formula; case; method; remark; result
aqueous-phase deprotonation reaction [Ga(OH)(H2O)5]²⁺ → [Ga(OH)2(H2O)4]⁺ + H⁺; -; ωB97M-V/C-PCM//B3LYP-D4 with no outer waters and a literature proton hydration energy; the same calculation in ωB97M-V/SMD missed its lab check; pKa at 25 °C -6.1
amorphous InGaZnO4 (a-InGaZnO4); "Zn atom (bonded to 4 O; to 5 O without the defect; 2.39 Å from the defect) at an O vacancy (charge +2; the missing O was bonded to 1 In and 3 Zn; nearest metals Zn at 2.2 Å, In at 2.2 Å, Zn at 2.4 Å, Zn at 2.5 Å and Zn at 3.3 Å)"; DFT-r2SCAN; "such values missed their lab check; a learned potential made the glass; the sign means little, as η is near 1"; "quadrupole coupling C_Q of ⁶⁷Zn -15.7 MHz; field-gradient asymmetry η 0.95"
non-crystalline In–Ga–Zn oxide with [In]:[Ga]:[Zn] = 1:3:2; O atom (bonded to 1 In and 2 Ga at 1.88 to 2.17 Å), non-defective cell, melt-quench realization 3; HSE06 on r2SCAN geometries; "such values missed their lab check; a learned potential made the glass"; quadrupole coupling C_Q of ¹⁷O 3.34 MHz
gaseous diethyl ether (Et2O); O atom (bonded to 2 C), one molecule in free space; r2SCAN+rVV10; -; bond length O-C 1.41 Å
Ti:HfO2 in the antipolar Pbca phase, 18.8 cation% Ti; relaxed lattice parameters and positions (zero stress), one Hf26Ti6O64 SQS, no configurational averaging; r2SCAN+rVV10; -; "effective coordination number of Ti 6.5; mean bond length of Ti 2.040 Å; effective coordination number of Hf 6.8; mean bond length of Hf 2.126 Å; effective coordination number of O 3.4; mean bond length of O 2.105 Å"
w-aluminum nitride; V_Al–H_i center, charge +1, spin 3/2, about Cs symmetry, nucleus: N with 4 Al at 1.89 Å, 2.88 Å from the atom with the most spin, mean of 2 alike; DFT-HSE06; "a state with opposed spins is lower; the ground state is unsure"; "isotropic ¹⁴N hyperfine coupling a 1.25 MHz; axial ¹⁴N hyperfine coupling b (A∥ = a + 2b) 0.87 MHz; quadrupole coupling eQVzz/h of ¹⁴N 0.18 MHz; field-gradient asymmetry η 0.51; net spin on the atom (in its Voronoi cell) 0.044 electrons; net s spin on the atom (in its PAW sphere) 0.002 electrons"
isolated neutral K–Mn atom pair; lowest-energy state found, classical scattering from the repulsive branch, as a function of c.m. collision energy; scalar-relativistic MP2; "not checked against measurements; less sure, as one determinant describes the pair poorly"; "momentum-transfer cross section (at 100 eV) 3.13 Å²; momentum-transfer cross section (at 300 eV) 1.82 Å²; momentum-transfer cross section (at 1000 eV) 0.960 Å²; momentum-transfer cross section (at 3000 eV) 0.453 Å²"
reaction of adsorbed cyclo[CCH2CH2CHCHCH2CH2CH] with adsorbed O to adsorbed cyclo[CCH2CH2CHCCH2CH2CH] and OH on Ir(111); -; harmonic transition-state theory on RPBE//rev-vdW-DF2; -; "log10 of the forward rate constant in s⁻¹ (200 °C, per site at unit coverages) 1.9; log10 of the forward rate constant in s⁻¹ (300 °C, per site at unit coverages) 3.9; log10 of the forward rate constant in s⁻¹ (400 °C, per site at unit coverages) 5.3; log10 of the backward rate constant in s⁻¹ (300 °C, per site at unit coverages) 2.6"
gas-phase ligand-exchange reaction MoO2I2 + SiH(CH3)3 → MoH(O)2I + SiI(CH3)3; -; PW6B95-D3(BJ)//ωB97X-D3(BJ); not checked against measurements; reaction enthalpy at 298 K 39.4 kJ/mol
dissociation of adsorbed AlH3(N(CH3)3) into adsorbed AlH2(N(CH3)3) and an adsorbed H atom on the (111) surface of Rh; -; harmonic transition-state theory on RPBE//rev-vdW-DF2; it probably has a faster way to split; "log10 of the backward rate constant in s⁻¹ (300 °C, per site at unit coverages) 12.3; log10 of the reaction probability per collision from the gas (300 °C) 0.0"
(110)/(114)[1-10] asymmetric tilt CSL boundary (Σ = 3) in B1-phase MgO; -; DFT-r2SCAN; -; radius of the largest interstitial hole, to the nearest nucleus 2.01 Å
gas-phase reaction Hf(MeCp)2(CH3)2 + HOSiH2OSiH2OH → Hf(OSiH2OSiH2OH)(MeCp)2(CH3) + CH4; "second reactant: a molecular model of a pair of neighbouring silanols; surface modeled: silica"; transition-state theory with Eckart tunneling on PW6B95-D3(BJ)//ωB97X-D3(BJ); "not checked against measurements; a proton relay through the neighboring OH wasn't searched, and can be far lower; overstated, as the saddle lies below the reactants"; "log10 of the rate constant in cm³ molecule⁻¹ s⁻¹ (100 °C, high-pressure limit) -16.4; log10 of the rate constant in cm³ molecule⁻¹ s⁻¹ (200 °C, high-pressure limit) -16.7; log10 of the rate constant in cm³ molecule⁻¹ s⁻¹ (300 °C, high-pressure limit) -16.9; log10 of the rate constant in cm³ molecule⁻¹ s⁻¹ (400 °C, high-pressure limit) -17.1"